Calculated properties

When interstitial B in monoclinic ZrO2 (P21/c) (with the pure elements as reservoirs) is calculated with HSE06 (remark: a lower state may be missing; not checked against measurements), the formation energy with Fermi level in mid gap is -1.02 eV, the most stable charge with Fermi level in mid gap is 3 e, the formation energy with Fermi level at valence band top (charge +3) is -8.92 eV, the formation energy with Fermi level at valence band top (charge +1) is -0.88 eV and the formation energy with Fermi level at valence band top (charge -1) is 8.72 eV.
We ran LAK + Boltzmann transport with a constant mean free path on LiMgPdSb (F-43m) (r2SCAN structure) (remark: the same calculation in r2SCAN missed its lab check; the lattice has imaginary phonons at 295 K in one or more functionals) and found that its apparent carrier density from the size of the mean Hall coefficient at 295 K is 0.983 ×10²² cm⁻³ and its Hall mobility at 295 K per nm of mean free path is 1.11 cm²/(V s).
We ran r²SCAN on Gd_C in 3C-SiC (F-43m, #216) and found that its distance from the Gd atom to its nearest neighbour, C (charge 0) is 2.45 Å and its displacement of the Gd atom from the lattice site (charge 0) is 0.89 Å.
We ran PBE0-D3(BJ)//ωB97X-D3(BJ) on the gas-phase dissociation InBr3(PMe3) → InBr3 + PMe3 (remark: not checked against measurements) and found that its bond dissociation energy at 0 K is 1.54 eV.
We ran r2SCAN+rVV10 on tBuNH2 adsorbed on bare α-Al2O3(0001) (coverage 0.73 per nm², intact) and found that its shortest bond from adsorbate N to surface Al is 1.97 Å and its largest change in C-N bond length on adsorption is 0.034 Å.
We ran r2SCAN+rVV10 on one triplet O2 molecule in hydrogenated amorphous silicon nitride (a-SiN:H, 20 at.% H, Si44N62H26 supercell) (at one cell's bottleneck, in a ring of 7 Si and 7 N atoms, centred 1.27 Å from the nearest atom of the undisturbed glass, closest contact O to H 1.76 Å) (remark: not checked against measurements; the glass is a bond-switching model; the search can miss sites where the gas takes an electron or reacts; for the intact gas, which may also react with the glass; the gas is partly an ion, which semilocal DFT favours; some of the gas's spin passes to the glass) and found that its barrier to permeation (highest point of the easiest path through the glass, relative to the free gas) is 3.90 eV, its barrier to diffusion (highest point of the easiest path through the glass, relative to the lowest site) is 3.80 eV and its zero-point correction to the barrier to permeation is 0.06 eV.
We ran r2SCAN on PBEsol geometries on anti-site disordering in orthorhombic TiSi (Pnma, #62) (long-range order parameter 0.75, where 1 is ordered and 0 random) (remark: run without spin, though such a defect may be magnetic; the lattice partly rebuilt itself on relaxing; a cell changed shape, which a film might not allow) and found that its density of states at the Fermi level is 0.56 states/(eV atom) and its energy above the perfect crystal is 0.303 eV/atom.
When the reaction Si-Si + HF → Si-F + H-Si of one molecule with one Si-Si bond in amorphous SiOₓ with x = 1.5 (modelled as Si44O66) (at one 2.32 Å bond picked as typical, with the attacked Si bonded to 3 O and 1 Si, and the leaving Si to 2 O and 2 Si at angles of 97°, 109° and 130° to the bond) is calculated with PBE0-D3(BJ) on r2SCAN+rVV10 geometries (remark: barely checked against measurements; the glass is a bond-switching model; other bonds change too; probably about 0.2 eV too low, to judge by coupled cluster on molecules; the highest of 2 saddles; leaves out any barrier to the bond's final parting; a higher saddle may lie on the way), the transition-state energy (relative to the free gas and the empty glass) is 1.53 eV and the activation barrier (from the molecule's lowest state beside the bond) is 1.52 eV.